DFT results

lutetium tungstate (Lu2W3O12) (R-3c, rhombohedral) by r²SCAN => density 5.08 g cm⁻³, energy above the lowest-energy combination of other phases -5 meV atom⁻¹, atomisation energy per atom 6.75 eV/atom
zinc-blende cadmium sulphide by r²SCAN => density 4.73 g cm⁻³, energy above the lowest-energy combination of other phases -414 meV atom⁻¹, atomisation energy per atom 2.82 eV/atom; vs lab value: density 4.82 g/cm³ (cubic); CdS (P63mc): cohesive energy 2.84 eV per atom (heats of formation)
TiTaW2 (Fm-3m, cubic) by r²SCAN => density 15.13 g cm⁻³, energy above the lowest-energy combination of other phases 99 meV atom⁻¹, atomisation energy per atom 7.13 eV/atom, N(E_F) 1.13 per eV per atom
chromium dinitride (CrN2) (P63/mmc, hexagonal) by r²SCAN => density 5.69 g cm⁻³, energy above the lowest-energy combination of other phases 235 meV atom⁻¹, atomisation energy per atom 4.70 eV/atom
Ru3Pt3Ga10 (P-4n2, tetragonal) by r²SCAN => density 10.79 g cm⁻³, energy above the lowest-energy combination of other phases 40 meV atom⁻¹, atomisation energy per atom 4.52 eV/atom, N(E_F) 0.09 per eV per atom
BaPr2Te2F4 (I4/mmm) by r²SCAN => density 6.33 g cm⁻³, energy above the lowest-energy combination of other phases 111 meV atom⁻¹
DyMgNi4H6 (F-43m, cubic) by r²SCAN => density 6.89 g cm⁻³, energy above the lowest-energy combination of other phases 85 meV atom⁻¹, N(E_F) 0.09 per eV per atom
MgHf2CoNi2Sb2As (P3m1, trigonal) by r²SCAN => density 9.13 g cm⁻³, energy above the lowest-energy combination of other phases 40 meV atom⁻¹, atomisation energy per atom 4.71 eV/atom